DFT results

| Crystal | Space group | System | Functional | Remark | Result | experiment |
|---|---|---|---|---|---|---|
| copper indium aluminum oxide (Cu3In2AlO6) | C2/m, No. 12 | at p = 12 GPa | AM05 | - | volume 12 Å³/atom | - |
| barium titanium tin oxide (Ba2TiSnO6) | Pmm2, No. 25 | +0.5% (010) biaxial strain | GGA-PBE | doubtful | hole mass (harmonic mean over directions) 1.138 m_e | - |
| tungsten molybdenum oxide (WMoO6) | Pmm2, No. 25 | uniaxially strained by +1.5% along [001], zero transverse strain | PBE+rVV10L+U | doubtful | electron effective mass 0.25 m_e | - |
| Ruddlesden–Popper K2La2O10Ti3 | - | +0.8% (110) biaxial strain | GGA-PBE | - | lattice constant a 3.916 Å; lattice constant c 30.29 Å; density 4.715 g/cm³; mean distance to the nearest neighbour 2.084 Å; shortest distance from Ti to its first shell of neighbours 1.763 Å; longest distance from Ti to its first shell of neighbours 1.958 Å | unstrained K2La2O10Ti3 (Ruddlesden-Popper type, I4/mmm): a = 3.877, c = 29.824 Å |
| MnFePt6 intermetallic | P4/mmm, No. 123 | [110] axis strained uniaxially by +1% | GGA-PBEsol | - | magnetic moment 1.1 μB/atom | - |
| 2H-GaSb | - | [0001] axis strained uniaxially by -1% | GGA-PBE | - | lattice constant a 4.390 Å; lattice constant c 7.148 Å; density 5.331 g/cm³; mean distance to the nearest neighbour 2.685 Å; shortest distance from Ga to its first shell of neighbours 2.685 Å; longest distance from Ga to its first shell of neighbours 2.686 Å | unstrained GaSb (zincblende, F-43m): density = 5.62 g/cm³ |
| BaRbFe4As4 | Cmmm | - | SevenNet-l3i5 (machine-learned potential) | without LO-TO splitting | highest zone-center phonon 274 cm-1 | - |
| tantalum tungsten titanium carbide (Ta4WTi2C7) | Cm, No. 8 | -0.8% (001) biaxial strain | r2SCAN meta-GGA | - | longest distance from Ta to its first shell of neighbours 2.241 Å; strain normal to the (001) plane 0.478 % | - |
| CuZnO2 | P3m1 | - | GGA-PBE | - | formation energy -0.9 eV/atom | - |
| aluminum nitride (AlN) | P-6m2, No. 187 | - | GGA-PBE | - | energy relative to the wurtzite structure 823.2 meV/atom | - |
| strontium calcium oxide (Sr2CaO3) | P-3m1, No. 164 | - | HSEsol | - | theoretical smallest direct gap 4.999 eV | - |
| vanadium niobium tantalum selenide (VNb2TaSe8) | Cmmm, No. 65 | - | HSE06 hybrid DFT | - | magnetic moment 0.2 μB/atom | - |
| cadmium copper oxide (CdCuO2) | P3m1, No. 156 | - | DFT-LDA | - | theoretical band gap 0.0 eV | - |
| Al2As3In2Sb | R3m, No. 160 | - | GGA-PBE | doubtful: the gap is so narrow that the bands may be inverted | electron effective mass 0.04 m_e | - |
| Ba2NiCrO6 | P4/mmm | - | GGA-PBEsol | - | density 6.441 g/cm³; mean distance to the nearest neighbour 2.023 Å; lattice constant a 3.786 Å | - |
| RuCuAl4 | P21/m | -3% uniaxial strain along [001] | PET-MAD-S 1.6 (machine-learned potential) | - | volume 16 Å³/atom | - |